a-SiO2/a-HfO2 interface with TlO_x interlayer; DFT (r2SCAN) (remark: a learned potential made the glass); extra thickness: 2.68 Å; energy per cation with respect to the bulk crystalline oxide: -0.694 eV
lanthanum fluorosulfide (101)/potassium bismuth sulfide (10-11); r²SCAN+rVV10 with HSE06 band edges; hole barrier from the film into the substrate: 0.124 eV; electron barrier from the substrate into the film: 0.784 eV
2L-HfS2; r²SCAN+rVV10 (remark: this method failed a lab check: work of separation); work of separation: 0.271 J/m²
copper(100) grown on SrCeN2(10-14); r²SCAN+rVV10; minimum interfacial distance: 2.03 Å; interfacial dipole energy: 2.56 eV